Calculated properties

Task: estimate the r2SCAN+rVV10 result for CaBi2O4 (I4/mmm, No. 139).
Answer: bulk modulus B_0 53 GPa

Task: estimate the r²SCAN result for Mn2Co2NiRhSn2 (P-4m2).
Answer: bulk modulus B_0 164 GPa

Task: estimate the r²SCAN result for CrV2O4 (P1, No. 1).
Answer: bulk modulus B_0 159 GPa

Q: What does r2SCAN+U give for vanadium(II) phosphate (V3(PO4)2) (P4_332, No. 212)?
A: The bulk modulus B_0 is 145 GPa.

Q: What does r2SCAN+U give for BaMnO2 (P3_121, No. 152)?
A: The bulk modulus B_0 is 74 GPa.

Q: What does r²SCAN give for Ra2ZrTaO6 (Fm-3m, No. 225)?
A: The bulk modulus B_0 is 173 GPa.

Task: estimate the r2SCAN+rVV10 result for Ga7Se10 (C2, No. 5).
Answer: bulk modulus B_0 23 GPa

Task: estimate the r2SCAN+rVV10 result for LiGa3Te5 (P2_13, No. 198).
Answer: bulk modulus B_0 32 GPa

Q: What does r²SCAN give for Ba3SnS5 (I4/mcm)?
A: The bulk modulus B_0 is 39 GPa.

Q: What does r²SCAN give for ordered NbFeGe0.5Si0.5 (Pmc2_1, No. 26)?
A: The bulk modulus B_0 is 179 GPa.

Q: What does r²SCAN give for neodymium indate (NdInO3) (R3c, No. 161)?
A: The bulk modulus B_0 is 135 GPa.

Task: estimate the r²SCAN result for bismuth pyrostannate (Bi2Sn2O7) (P2_12_12_1, No. 19).
Answer: bulk modulus B_0 114 GPa

Task: estimate the PBEsol result for RhAu2Hg2Cd3 (C2/m, No. 12).
Answer: bulk modulus B_0 93 GPa

Task: estimate the r²SCAN result for Zr3As (P4_2/n, No. 86).
Answer: bulk modulus B_0 124 GPa

Task: estimate the PBEsol result for PdPtCdSn (Cmcm, No. 63).
Answer: bulk modulus B_0 143 GPa

Task: estimate the r2SCAN+rVV10 result for Cs2Sc4O7 (C2/m, No. 12).
Answer: bulk modulus B_0 88 GPa

Task: estimate the r²SCAN result for Cu2Ta3S6 (P6_3/mmc, No. 194).
Answer: bulk modulus B_0 111 GPa

Task: estimate the r2SCAN+rVV10 result for ordered InSb0.25As0.25P0.5 (C2, No. 5).
Answer: bulk modulus B_0 61 GPa

Q: What does r²SCAN give for (VO)2(SeO3)3 (P2_1/c, No. 14)?
A: The bulk modulus B_0 is 38 GPa.

Q: What does PBEsol give for Hf6Sn3C4 (P-6m2)?
A: The bulk modulus B_0 is 152 GPa.

Task: estimate the r2SCAN+rVV10 result for Ti2V2O9 (C2/m).
Answer: bulk modulus B_0 73 GPa

Q: What does r²SCAN give for TaPtAl (F-43m)?
A: The bulk modulus B_0 is 190 GPa.

Q: What does r²SCAN give for Hf3TaMo4C8 (P2/m, No. 10)?
A: The bulk modulus B_0 is 313 GPa.

Task: estimate the PBEsol result for Ti3Mo2GeC4 (P63/mmc).
Answer: bulk modulus B_0 251 GPa